Ga<sub>4</sub>AlP<sub>4</sub>As in #44, +1.6% (010) biaxial strain, out-of-plane dimension fixed by HSE06 hybrid DFT -> calculated band gap 2.1 eV
Cu<sub>2</sub>InGaS<sub>4</sub> in #82 by MS0 -> calculated band gap 0.7 eV
Mg<sub>2</sub>CdZnTe<sub>4</sub> in #160 by r2SCAN meta-GGA -> calculated band gap 0.0 eV
BaCdCu<sub>2</sub>P<sub>2</sub> in #164, lattice fixed to that of BaMgCu<sub>2</sub>P<sub>2</sub> by DFT-LDA -> calculated band gap 0.0 eV
Pb<sub>4</sub>CdSTe<sub>4</sub> in #166, +1.6% (0001) biaxial strain, out-of-plane dimension fixed by DFT-LDA -> calculated band gap 0.5 eV
Hf<sub>2</sub>ZrTiN<sub>2</sub> in #38 by PBEsol+DMFT -> calculated band gap 0.0 eV
Zr<sub>2</sub>Pt<sub>3</sub>Al in #166 by r2SCAN+D3(BJ) -> calculated band gap 0.0 eV
CdBe7S5Se3 in P3m1 by r2SCAN meta-GGA -> calculated band gap 2.3 eV